DFT results

Crystal  Space group  Functional  V/N [A^3/atom]
Y3Pa4C10  I4/mmm  DFT-r2SCAN  15.4
Co₂ZnO₄  Fd3̄m  DFT-r2SCAN  9.4
SnGa₂BeP₄  I4̄  DFT-r2SCAN  20.1
Mn₃MgTbCa₂As₃O₃  P4/nmm  DFT-r2SCAN  16.6
Ti4Ta9V5Ge6C12  P3m1  DFT-r2SCAN  12.3
Ga₅Tl₃O₁₂  Cm  r²SCAN+rVV10  12.6
ZnHf₅B₈  R3̄m  DFT-r2SCAN  11.2
Ga₃Li₃Te₂S₄  I4̄2d  DFT-r2SCAN  22.9
AlNiTi  Cmcm  DFT-r2SCAN  13.8
AlPt₂LiO₆  R3  DFT-r2SCAN  10.0
MgS₂  Pa3̄  DFT-r2SCAN  19.0
Heusler AlTaNi₂  -  DFT-r2SCAN  13.1
TiNbB2  Amm2  DFT-r2SCAN  11.0
Th₆HgTe₅  P4/mmm  r²SCAN+rVV10  28.3
Mo2Ni3P  R-3m  DFT-r2SCAN  11.8
BiCu₂Sc₅  P4/mmm  DFT-r2SCAN  20.6